Relaxed structures from a DFT study of a regular O atom near the interface of SiO2 on the polar faces of 4H-SiC

They can include metastable forms and reference structures, such as a clean host or a free molecule. Learned potentials proposed many of the starting structures, and made any amorphous part.

A reaction's end (C91H9O63Si120, charge +1), relaxed in HSE06:
283
Lattice="11.0972 0 0 -0.4268 11.089 0 -0.8096 0.6209 25.9901" pbc="T T T"
C 3.161 7.595 0.647
C 7.973 1.05 0.743
C 4.937 1.655 0.653
C 6.168 6.83 0.668
C 8.273 9.041 0.704
C 10.862 0.112 0.782
C 1.892 2.375 0.794
C 10.021 3.054 0.815
C 7.031 3.894 0.791
C 4.015 4.631 0.772
C 0.964 5.299 0.767
C 9.188 6.07 0.806
C 0.185 8.287 0.814
C 5.311 9.808 0.785
C 2.331 10.552 0.769
Si 3.612 2.871 1.333
Si 5.744 5.122 1.345
Si 2.713 5.866 1.304
Si 7.865 7.322 1.349
Si 4.878 8.071 1.331
Si 7.038 10.33 1.293
Si 1.467 0.653 1.403
Si 6.609 2.179 1.37
Si 0.61 3.575 1.421
Si 8.743 4.323 1.408
Si 1.896 8.813 1.362
Si 9.985 9.501 1.392
Si 4.042 11.038 1.373
Si 9.641 1.364 1.52
Si -0.231 6.586 1.461
C 6.597 2.15 3.247
C 3.62 2.879 3.222
C 5.735 5.112 3.225
C 2.735 5.851 3.202
C 7.874 7.317 3.229
C 4.883 8.061 3.211
C 1.906 8.8 3.244
C 7.035 10.312 3.2
C 4.04 11.034 3.246
C 1.474 0.661 3.276
C 9.606 1.385 3.347
C 0.622 3.605 3.288
C 8.737 4.357 3.274
C -0.225 6.572 3.307
C 10 9.518 3.267
Si 6.594 8.569 3.842
Si 6.174 0.426 3.876
Si 3.186 1.163 3.892
Si 0.214 1.889 3.941
Si 8.303 2.631 3.905
Si 5.316 3.382 3.873
Si 2.337 4.118 3.867
Si 10.446 4.842 3.912
Si 7.444 5.595 3.874
Si 4.45 6.341 3.855
Si 1.485 7.079 3.894
Si 9.578 7.804 3.9
Si 3.611 9.301 3.871
Si 0.619 10.022 3.895
Si 8.728 10.747 3.913
C 4.457 6.341 5.744
C 6.591 8.562 5.736
C 6.172 0.413 5.761
C 3.186 1.161 5.779
C 0.204 1.891 5.806
C 8.299 2.629 5.778
C 5.317 3.377 5.76
C 2.345 4.119 5.759
C 10.445 4.846 5.782
C 7.446 5.595 5.755
C 1.489 7.075 5.771
C 9.582 7.805 5.776
C 3.611 9.298 5.761
C 0.621 10.025 5.782
C 8.725 10.75 5.786
Si 1.482 0.661 6.419
Si 9.58 1.39 6.396
Si 6.59 2.133 6.39
Si 3.616 2.885 6.404
Si 0.64 3.623 6.397
Si 8.73 4.358 6.385
Si 5.734 5.109 6.375
Si 2.763 5.843 6.4
Si -0.22 6.577 6.386
Si 7.865 7.326 6.373
Si 4.888 8.065 6.382
Si 1.909 8.798 6.403
Si 10.011 9.528 6.409
Si 7.017 10.273 6.405
Si 4.041 11.018 6.404
C 5.73 5.11 8.249
C 7.862 7.331 8.242
C 1.48 0.665 8.299
C 9.578 1.386 8.261
C 6.584 2.122 8.265
C 3.617 2.88 8.292
C 0.645 3.624 8.265
C 8.732 4.354 8.255
C 2.761 5.84 8.287
C -0.213 6.58 8.253
C 4.89 8.063 8.269
C 1.91 8.797 8.284
C 10.013 9.532 8.287
C 7.016 10.276 8.291
C 4.038 11.015 8.292
Si 6.993 3.854 8.842
Si 9.162 6.113 8.832
Si 7.877 0.914 8.923
Si 4.887 1.646 8.946
Si 1.911 2.397 8.929
Si 10.04 3.101 8.853
Si 4.037 4.605 8.921
Si 1.052 5.344 8.915
Si 6.166 6.829 8.896
Si 3.192 7.567 8.919
Si 0.2 8.299 8.908
Si 8.298 9.043 8.91
Si 5.312 9.781 8.93
Si 2.335 10.521 8.924
Si -0.663 11.263 8.915
C 10.05 3.088 10.707
C 6.983 3.843 10.688
C 9.162 6.118 10.675
C 7.88 0.918 10.828
C 1.909 2.405 10.826
C 4.042 4.604 10.818
C 1.052 5.339 10.814
C 6.167 6.828 10.789
C 3.197 7.57 10.815
C 0.196 8.292 10.793
C 8.297 9.041 10.8
C 5.312 9.781 10.829
C 2.331 10.522 10.807
C -0.667 11.27 10.802
C 4.885 1.643 10.867
Si 8.732 4.35 11.093
Si 1.474 0.671 11.408
Si 0.601 3.615 11.445
Si 5.773 5.089 11.39
Si 2.768 5.845 11.434
Si -0.257 6.557 11.397
Si 7.884 7.295 11.393
Si 1.9 8.797 11.42
Si 10.015 9.538 11.399
Si 7.023 10.276 11.443
Si 9.588 1.422 11.456
Si 6.608 2.16 11.454
Si 3.606 2.893 11.489
Si 4.902 8.058 11.467
Si 4.025 10.993 11.485
C 8.739 4.333 12.814
C 1.477 0.671 13.263
C 5.82 5.077 13.271
C 2.79 5.86 13.32
C -0.284 6.526 13.296
C 7.903 7.263 13.287
C 1.881 8.791 13.293
C 10.018 9.552 13.266
C 7.022 10.274 13.328
C 9.583 1.448 13.428
C 6.621 2.174 13.385
C 3.587 2.911 13.438
C 0.563 3.616 13.384
C 4.92 8.052 13.407
C 4.021 10.974 13.408
Si 10.198 4.785 13.836
Si 7.642 5.43 13.793
Si 8.358 2.876 13.873
Si 4.551 6.293 13.909
Si 1.427 7.061 13.879
Si 9.598 7.808 13.85
Si 0.619 10.039 13.881
Si 8.731 10.77 13.928
Si 6.173 0.423 13.963
Si 3.161 1.142 13.958
Si 0.226 1.868 13.984
Si 5.345 3.41 13.954
Si 2.256 4.189 13.967
Si 6.665 8.521 13.961
Si 3.555 9.208 14.04
C 8.726 4.4 15.13
H 1.281 7.126 15.327
O 4.756 6.158 15.545
O 9.539 7.941 15.482
O 0.673 10.206 15.525
O 6.081 0.429 15.582
O 2.949 1.028 15.589
O 0.424 1.652 15.646
O 5.477 3.624 15.59
O 2.022 4.501 15.561
O 6.989 8.559 15.593
O 8.736 10.51 15.56
O 3.324 8.928 15.662
Si 8.485 9.001 16.124
Si 1.524 0.538 16.209
H 8.714 4.442 16.214
Si 5.139 4.909 16.509
H 10.386 1.741 17.048
Si 2.358 5.138 16.997
Si 6.22 0.751 17.138
O 2.402 6.749 17.101
Si 3.052 8.243 17.12
O 7.449 1.773 17.334
O 3.824 4.587 17.398
O 6.228 5.266 17.647
O 4.891 1.492 17.709
O 8.732 8.958 17.697
O 4.495 8.197 17.841
O 1.204 11.482 17.814
O 10.021 1.559 17.925
O 6.031 10.42 17.888
O 1.341 4.454 18.053
O 2.051 9.088 18.075
Si 8.619 2.177 18.365
O 8.718 3.802 18.471
O 8.912 6.501 18.721
Si 5.547 9.086 18.669
Si 8.366 8.012 18.944
Si 1.462 10.32 18.939
Si 4.5 2.231 19.09
O 6.757 8.093 19.069
O 2.918 2.552 19.152
Si 5.843 5.053 19.237
O 5.359 3.531 19.442
Si 1.772 3.644 19.382
Si 8.673 5.079 19.461
H 4.845 5.996 19.736
O 0.064 10.03 19.688
O 8.206 1.534 19.794
O 4.864 9.585 20.039
O 0.477 2.972 20.075
O 7.198 5.189 20.121
O 2.499 10.664 20.164
O 4.912 1.203 20.257
O 9.036 8.611 20.275
O 2.336 4.787 20.417
O 9.78 4.855 20.619
Si 4.042 10.806 20.675
Si 10.073 9.71 20.831
Si -0.485 3.606 21.221
Si 8.7 1.215 21.286
O 9.233 11.003 21.32
O 0.987 6.805 21.582
Si 1.661 5.361 21.742
O 9.607 2.484 21.766
O -0.286 9.049 22.124
O 7.366 1.025 22.212
O 4.509 10.793 22.238
O 0.571 4.284 22.303
O 2.953 5.64 22.746
Si 0.181 7.64 22.72
Si 5.638 11.629 23.062
O 10.007 6.751 23.206
Si 4.12 5.193 23.658
O 5.27 1.734 23.818
O 5.399 6.019 24.036
O 1.215 7.795 23.968
O 8.872 4.46 24.134
O 3.977 3.769 24.212
O 3.902 7.97 24.276
O 6.671 8.341 24.27
O 8.709 10.431 24.346
O 6.153 10.742 24.303
O 2.688 1.522 24.36
O 9.815 2.055 24.357
O 2.391 10.032 24.366
O 0.029 11.237 24.355
Si 9.619 5.879 24.504
Si 4.082 2.224 24.774
Si 5.382 7.527 24.807
Si 2.431 8.475 24.786
Si 7.309 9.759 24.847
Si 1.53 11.274 24.921
Si 9.666 11.645 24.914
Si 8.833 3.125 25.085
O -0.069 5.698 25.331
O 7.479 2.146 25.358
O 8.552 6.759 25.359
H 1.026 3.011 25.689
H 6.26 4.503 25.688
H 3.103 5.254 25.669
H -0.653 8.86 25.71
H 4.475 10.45 25.682

A reaction's end (C91H9O63Si120, charge +1), relaxed in HSE06:
283
Lattice="11.0972 0 0 -0.4268 11.089 0 -0.8096 0.6209 25.9901" pbc="T T T"
C 4.935 1.643 0.646
C 4.059 4.626 0.564
C 3.171 7.628 0.641
C 7.966 1.052 0.736
C 0.998 5.296 0.72
C 6.151 6.856 0.707
C 8.271 9.032 0.704
C 10.848 0.114 0.773
C 1.89 2.377 0.776
C 10.02 3.055 0.794
C 7.034 3.895 0.784
C 9.198 6.067 0.81
C 0.186 8.292 0.81
C 5.307 9.82 0.789
C 2.316 10.565 0.771
Si 2.759 5.869 1.223
Si 3.625 2.877 1.276
Si 5.753 5.134 1.334
Si 7.859 7.322 1.35
Si 7.036 10.329 1.285
Si 1.455 0.658 1.401
Si 6.601 2.177 1.361
Si 0.611 3.575 1.398
Si 8.744 4.321 1.4
Si -0.217 6.587 1.439
Si 4.88 8.092 1.351
Si 1.894 8.826 1.363
Si 9.98 9.501 1.388
Si 4.036 11.045 1.372
Si 9.634 1.366 1.51
C 2.757 5.846 3.144
C 6.597 2.152 3.241
C 3.623 2.895 3.181
C 5.733 5.112 3.213
C 7.88 7.317 3.229
C 4.883 8.073 3.225
C 1.909 8.807 3.241
C 7.038 10.314 3.196
C 4.038 11.039 3.245
C 1.47 0.668 3.271
C 9.605 1.39 3.338
C 0.624 3.613 3.266
C 8.74 4.358 3.266
C -0.21 6.569 3.287
C 10.002 9.521 3.263
Si 2.344 4.125 3.839
Si 4.456 6.345 3.843
Si 6.599 8.573 3.842
Si 6.174 0.429 3.871
Si 3.186 1.174 3.874
Si 0.213 1.896 3.931
Si 8.301 2.634 3.899
Si 5.315 3.384 3.86
Si 10.449 4.845 3.9
Si 7.446 5.596 3.866
Si 1.5 7.076 3.867
Si 9.586 7.803 3.891
Si 3.611 9.31 3.876
Si 0.619 10.026 3.892
Si 8.729 10.751 3.908
C 2.347 4.125 5.739
C 7.446 5.596 5.749
C 4.457 6.344 5.735
C 6.594 8.565 5.736
C 6.172 0.417 5.756
C 3.187 1.172 5.766
C 0.204 1.899 5.798
C 8.299 2.632 5.773
C 5.316 3.38 5.75
C 10.446 4.849 5.772
C 1.497 7.074 5.753
C 9.588 7.806 5.769
C 3.611 9.305 5.763
C 0.624 10.029 5.779
C 8.727 10.754 5.782
Si 1.483 0.668 6.412
Si 9.581 1.395 6.392
Si 6.589 2.136 6.386
Si 3.616 2.892 6.397
Si 0.642 3.629 6.389
Si 8.731 4.361 6.38
Si 5.733 5.111 6.369
Si 2.765 5.844 6.393
Si -0.213 6.578 6.378
Si 7.868 7.328 6.368
Si 4.889 8.068 6.378
Si 1.911 8.799 6.398
Si 10.013 9.531 6.405
Si 7.018 10.278 6.402
Si 4.04 11.026 6.399
C 5.728 5.113 8.246
C -0.209 6.582 8.248
C 7.864 7.334 8.238
C 1.481 0.671 8.295
C 9.579 1.391 8.258
C 6.583 2.126 8.262
C 3.616 2.886 8.289
C 0.647 3.629 8.261
C 8.733 4.358 8.252
C 2.761 5.842 8.283
C 4.889 8.065 8.267
C 1.91 8.798 8.282
C 10.013 9.535 8.283
C 7.016 10.28 8.288
C 4.037 11.022 8.289
Si 6.993 3.858 8.84
Si 9.165 6.116 8.828
Si 7.876 0.918 8.92
Si 4.884 1.653 8.946
Si 1.912 2.402 8.93
Si 10.043 3.106 8.853
Si 4.036 4.609 8.924
Si 1.054 5.347 8.917
Si 6.167 6.832 8.893
Si 3.191 7.566 8.922
Si 0.2 8.301 8.905
Si 8.298 9.047 8.907
Si 5.311 9.785 8.926
Si 2.333 10.524 8.92
Si -0.663 11.267 8.912
C 10.054 3.093 10.71
C 6.983 3.848 10.687
C 9.163 6.121 10.673
C 7.878 0.923 10.825
C 1.908 2.41 10.832
C 4.039 4.609 10.825
C 1.052 5.343 10.821
C 6.167 6.83 10.786
C 3.194 7.567 10.823
C 0.194 8.295 10.791
C 8.296 9.045 10.797
C 5.309 9.784 10.826
C 2.327 10.524 10.804
C -0.668 11.274 10.799
C 4.88 1.651 10.87
Si 8.733 4.354 11.094
Si 1.471 0.675 11.409
Si 5.772 5.093 11.391
Si -0.257 6.561 11.4
Si 7.883 7.299 11.389
Si 1.897 8.799 11.421
Si 10.014 9.542 11.396
Si 7.02 10.28 11.44
Si 9.587 1.426 11.455
Si 6.606 2.164 11.453
Si 3.601 2.902 11.504
Si 0.604 3.622 11.461
Si 2.764 5.842 11.458
Si 4.902 8.06 11.466
Si 4.021 10.997 11.48
C 8.738 4.337 12.815
C 1.474 0.677 13.265
C 5.817 5.08 13.27
C -0.286 6.53 13.298
C 7.9 7.267 13.283
C 1.877 8.794 13.293
C 10.015 9.557 13.264
C 7.019 10.278 13.326
C 9.581 1.452 13.427
C 6.62 2.175 13.383
C 0.563 3.626 13.413
C 2.782 5.856 13.363
C 4.918 8.053 13.406
C 4.017 10.977 13.399
C 3.58 2.922 13.463
Si 10.192 4.791 13.845
Si 7.638 5.435 13.791
Si 9.595 7.813 13.845
Si 8.355 2.88 13.873
Si 4.553 6.296 13.922
Si 1.419 7.07 13.896
Si 0.617 10.044 13.882
Si 8.728 10.775 13.926
Si 6.166 0.425 13.961
Si 3.16 1.146 13.958
Si 0.222 1.872 13.991
Si 5.348 3.413 13.959
Si 2.243 4.195 14.049
Si 6.663 8.525 13.958
Si 3.554 9.212 14.032
C 8.718 4.405 15.131
H 1.26 7.141 15.344
O 9.538 7.945 15.476
O 0.67 10.212 15.527
O 6.045 0.424 15.577
O 2.952 1.029 15.589
O 5.51 3.624 15.591
O 4.783 6.156 15.553
O 6.99 8.562 15.589
O 8.733 10.515 15.557
O 0.421 1.655 15.653
O 1.984 4.479 15.672
O 3.326 8.932 15.651
Si 8.486 9.005 16.118
Si 1.527 0.545 16.208
H 8.701 4.446 16.216
Si 5.179 4.907 16.514
Si 6.204 0.741 17.134
H 10.393 1.747 17.087
Si 2.401 5.133 17.101
O 2.435 6.745 17.101
Si 3.068 8.243 17.108
O 7.444 1.759 17.296
O 3.877 4.561 17.41
O 4.882 1.473 17.739
O 6.258 5.273 17.655
O 8.741 8.954 17.689
O 4.518 8.184 17.808
O 1.223 11.503 17.812
O 6.04 10.409 17.876
O 10.013 1.556 17.955
O 2.068 9.095 18.056
Si 8.586 2.145 18.363
O 1.531 4.604 18.371
O 8.679 3.767 18.501
Si 5.561 9.068 18.648
O 8.926 6.475 18.68
Si 8.377 7.985 18.919
Si 1.472 10.324 18.918
Si 4.559 2.21 19.143
O 6.771 8.077 19.05
Si 5.855 5.039 19.243
O 2.994 2.591 19.306
O 5.468 3.487 19.434
Si 8.659 5.074 19.451
O 0.059 10.032 19.639
Si 1.89 3.687 19.662
H 4.804 5.935 19.72
O 8.141 1.442 19.755
O 4.854 9.543 20.01
O 7.2 5.239 20.126
O 2.5 10.66 20.148
O 0.528 3.004 20.205
O 4.967 1.149 20.279
O 9.061 8.565 20.252
O 9.764 4.848 20.61
Si 4.044 10.759 20.665
Si 10.079 9.691 20.783
O 2.44 4.607 20.952
Si -0.579 3.574 21.249
Si 8.632 1.137 21.251
O 9.216 10.96 21.292
O 9.495 2.441 21.71
O 1.105 6.706 21.789
O -0.226 9.031 22.047
Si 1.548 5.206 22.135
O 7.321 0.92 22.194
O 4.475 10.692 22.229
O 0.317 4.219 22.478
Si 0.211 7.676 22.754
Si 5.597 11.527 23.059
O 10.019 6.788 23.207
O 5.221 1.592 23.84
O 2.222 5.393 23.761
O 1.173 7.925 24.039
O 8.871 4.463 24.123
O 4.03 3.709 24.189
O 9.765 2.034 24.329
O 4.968 6.014 24.288
O 3.931 8.22 24.279
O 6.672 8.229 24.31
O 2.373 10.138 24.349
O 8.694 10.385 24.347
O 6.141 10.639 24.285
O -0.012 11.239 24.35
O 2.607 1.592 24.379
H 1.406 5.519 24.362
Si 9.63 5.871 24.47
Si 3.681 5.14 24.743
Si 4.062 2.205 24.752
Si 5.296 7.529 24.837
Si 2.446 8.598 24.792
Si 7.3 9.678 24.842
Si 1.482 11.333 24.925
Si 9.622 11.627 24.903
Si 8.807 3.117 25.067
O 7.453 2.148 25.349
O 0.01 5.672 25.253
O 8.632 6.763 25.373
H 1.008 2.987 25.673
H 6.261 4.506 25.679
H -0.642 8.878 25.706
H 4.471 10.451 25.687
